{"compound": "CdGe2MgP4", "space_group": "I-4", "method": "Boltzmann equation in r2SCAN+rVV10", "off-diagonal share of the lattice thermal conductivity at 300 K from r2SCAN Boltzmann transport [%]": 1.00, "κL anisotropy (max/min) at 300 K from the r²SCAN phonon BTE": 1.08, "lattice thermal conductivity along the least conductive direction at 300 K (BTE, r2SCAN) [W/m·K]": 12.83, "mean ratio of phonon line width to phonon frequency at 300 K (DFT-BTE, r2SCAN) [%]": 0.70, "direction-averaged lattice contribution to the thermal conductivity at 300 K from Boltzmann transport theory at the r2SCAN level [W/m·K]": 13.55}
{"compound": "Li2HgSiTe4", "space_group": "I-42m", "method": "Boltzmann equation in r2SCAN", "off-diagonal share of the lattice thermal conductivity at 300 K from r2SCAN Boltzmann transport [%]": 5.13, "κL anisotropy (max/min) at 300 K from the r²SCAN phonon BTE": 1.42, "lattice thermal conductivity along the least conductive direction at 300 K (BTE, r2SCAN) [W/m·K]": 1.20, "mean ratio of phonon line width to phonon frequency at 300 K (DFT-BTE, r2SCAN) [%]": 2.96, "r2SCAN direction-averaged lattice thermal conductivity κL at 300 K [W/m·K]": 1.5}